DFT results

K₂NaBi [F4̄3m] by DFT (r2SCAN) → average volume per atom 34.9 Å³/atom